Computed values

Calculations on BiAl2S4 [P4/nnc] with derived from AMSET without the carriers' screening of phonons (r2SCAN's bands fitted to HSE06's, with spin-orbit coupling), and from the phonons' Boltzmann equation (r2SCAN+rVV10) yield a peak figure of merit with electrons at 900 K for the lattice scaled from 300 K of 0.0496.

Calculations on Y3AlO6 [Cmc21] with derived from AMSET without the carriers' screening of phonons (r2SCAN's bands fitted to HSE06's, with spin-orbit coupling), and from the phonons' Boltzmann equation (r2SCAN) yield a peak figure of merit with electrons at 900 K for the lattice scaled from 300 K of 0.0549.

Calculations on YVO4 [I41/amd] with derived from AMSET without the carriers' screening of phonons (r2SCAN's bands fitted to HSE06's, with spin-orbit coupling), and from the phonons' Boltzmann equation (r2SCAN) yield a peak figure of merit with electrons at 900 K for the lattice scaled from 300 K of 0.0685.

Calculations on ZnBeGe2N4 [I-4] with derived from AMSET without the carriers' screening of phonons (r2SCAN's bands fitted to HSE06's, with spin-orbit coupling), and from the phonons' Boltzmann equation (r2SCAN) yield a peak figure of merit with electrons at 900 K for the lattice scaled from 300 K of 0.0265.